Simulation summary

formula, space group, method, result
TaMo2Se6, C2/m, r²SCAN+rVV10, volume per atom 21.9 Å^3/atom
Ca2Pd4AuSb3, P-4m2, r2SCAN, nearest-neighbour bond length d(Pd–Sb) 2.54 Å; nearest-neighbour bond length d(Pd–Au) 2.69 Å; nearest-neighbour bond length d(Ca–Pd) 3.36 Å
orthorhombic intermetallic Ba3Ga8, "Immm, #71", r2SCAN, modulus of rigidity (G) 31.4 GPa; elastic modulus (E) 76.5 GPa; lateral contraction ratio ν 0.22; calculated density 5.67 g/cc; modulus of hydrostatic compression 44.1 GPa; Ranganathan–Ostoja-Starzewski anisotropy index 0.21
monoclinic Rb2CuVI6 (rubidium copper vanadium iodide), "C2, #5", r²SCAN+U+rVV10, mean Bader effective charge QB of Rb 0.85 e; mean Bader effective charge QB of Cu 0.41 e; mean Bader effective charge QB of V 1.41 e; mean Bader effective charge QB of I -0.58 e